Calculated properties

Task: estimate the r2SCAN result for a neutral W-site vacancy (V_{W}) in a sheet of WSSe (simulation box of 36 atoms) (remark: doubtful).
Answer: valence band maximum below the vacuum level 5.06 eV

Task: estimate the PBEsol result for the AuCuSn₂(10-10) surface (space group P-3m1) (film 7.3 angstroms in thickness).
Answer: mean nearest-neighbour distance 2.629 Å, slab thickness between the outermost nuclei 5.600 Å and smallest interatomic separation 2.616 Å

Q: What does LDA give for TiTaSi₂ (space group R-3m)?
A: The mean density of states in a window of roughly ±0.2 eV centred on EF is 0.630 states/eV per atom and the average vF is 3.932 10⁵ m/s.

Q: What does PBE give for neutral interstitial S (Sᵢ) in ZrSiS (space group P4/nmm) (simulation box of 24 atoms)?
A: The calculated HOMO-LUMO gap is 0.000 eV.

Q: What does LDA give for the YNbPd(110) surface (space group I4mm) (film 11.4 angstroms in thickness)?
A: The mean density of states in a window of roughly ±0.2 eV centred on EF is 1.066 states/eV per atom.

Q: What does PBE give for the HgZn₄Se₃Te₂(11-20) surface (space group R3m) (film 8.3 angstroms in thickness)?
A: The CBM depth below vacuum is 3.84 eV.

Q: What does r2SCAN give for a neutral S-site vacancy (V_{S}) in MnS (space group R-3m) (simulation box of 28 atoms)?
A: The calculated largest Eg near the Fermi energy is 1.134 eV and the calculated HOMO-LUMO gap is 1.134 eV.

Q: What does r2SCAN give for a neutral Mg vacancy in a sheet of MgI2 (36-atom cell)?
A: The cell spin magnetic moment is 2 μB and the largest atomic spin magnetic moment is 0.153 μB.